Within HSE06, scandium substituting for gold in fluorite-type Al2Au (site fraction 1/16) (remark: doubtful) is found to have a density of states within about 0.4 eV of the Fermi level of 0.259 states/eV per atom.

Tin substituting for silicon in Cu2ScSi [No. 63] (site fraction 1/8) was studied in vdW-DF2, where its density of states within about 0.4 eV of the Fermi level equals 0.461 states/eV per atom.

Within PBEsol, Pd substituting for Ag (next to 4 Ag and 8 Al) in Ag3Al5 [P-4m2] (1 in 12) is found to have a density of states within about 0.4 eV of the Fermi level of 0.364 states/eV per atom.

Within PBEsol, Bi3Pd8SbSr4 [No. 42] is found to have a density of states within about 0.4 eV of the Fermi level of 0.478 states/eV per atom and an energy of mixing from SrPd2Bi and SrPd2Sb in the Pmmn structure of -0.007 meV/atom.

Neutral carbon in an interstitial position in Ga3PdSc4 [No. 25] (cell size N_atoms = 32) was studied in rev-vdW-DF2, where its density of states within about 0.4 eV of the Fermi level equals 0.738 states/eV per atom.

Within MS-PBEl, GeOsSc [No. 189] is found to have a density of states within about 0.4 eV of the Fermi level of 0.281 states/eV per atom.

Within HSE06, Sn3Sb2As [I4/mmm] is found to have a density of states within about 0.4 eV of the Fermi level of 0.386 states/eV per atom.

Within OFR2, a neutral germanium-on-ruthenium antisite in ordered RuGe0.5Si0.5 [No. 225] (cell size N_atoms = 32) is found to have a density of states within about 0.4 eV of the Fermi level of 0.307 states/eV per atom.

A neutral C interstitial in Sc8C3O [R-3m] (48-atom cell) was studied in HISS, where its density of states within about 0.4 eV of the Fermi level equals 0.360 states/eV per atom.

Lanthanum substituting for strontium in Cr2P2Sr [No. 139] (site fraction 1/5) was studied in AM05, where its density of states within about 0.4 eV of the Fermi level equals 0.734 states/eV per atom, its net spin moment of the cell equals 0.000 μB and its largest spin moment on one atom equals 1.347 μB.

Within PBEsol, Co7Fe8Re [No. 65] (pair in the middle configuration) is found to have a density of states within about 0.4 eV of the Fermi level of 1.074 states/eV per atom, a spin polarisation near the Fermi level of -44.04 %, a net spin moment of the cell of 64.97 μB and a largest spin moment on one atom of 2.770 μB.

Within r²SCAN+SOC, S substituting for N in delta′-Ti2N [I41/amd] (1 in 10) is found to have a density of states within about 0.4 eV of the Fermi level of 0.486 states/eV per atom.